First-principles data

## wittichenite-type Cu3SbS3, positive charge carriers (holes)
r²SCAN+SOC results
remark: The undoped crystal's own electrons and holes change the coefficient by 10 μV/K or more up to 10¹⁸ per cm³ at 900 K, and the second set's often at heavier doping and lower temperature too. Those values hang on the gap, and on giving electrons and holes the same relaxation time. r2SCAN usually makes a gap too narrow. HSE06 gives these bands a gap of 1.93 eV
Seebeck coefficient α for a doping density of 1e+18/cm³ at 900 K: 505 μV/K
Seebeck coefficient α for a doping density of 1e+19/cm³ at 900 K: 542 μV/K
Seebeck coefficient α for a doping density of 1e+20/cm³ at 900 K: 349 μV/K
Seebeck coefficient α for a doping density of 1e+21/cm³ at 900 K: 164 μV/K

## Ca2LaRuO6 (Pc)
r²SCAN and HSE06 results
remark: signs depend on the cell's orientation
piezoelectric coefficient e11: -0.23 C m⁻²
piezoelectric coefficient e12: 0.34 C m⁻²
piezoelectric coefficient e13: 0.12 C m⁻²
piezoelectric coefficient e15: -0.01 C m⁻²
piezoelectric coefficient e24: -0.13 C m⁻²
piezoelectric coefficient e26: 0.08 C m⁻²

## barium hexahydroxostannate (P2_1/c)
DFT (r2SCAN) results
position of the strongest infrared absorption band: 3299 1/cm
integrated intensity of the strongest infrared absorption band: 1419 km/mol
total infrared intensity: 9210 km/mol
highest LO frequency of the IR-active modes: 3784 1/cm

## CuIn5Te8 (P-42m), at 300 K
r²SCAN+rVV10 results
frequency below which phonons contribute 50% of κ_L: 26 1/cm
frequency below which phonons contribute 90% of κ_L: 53 1/cm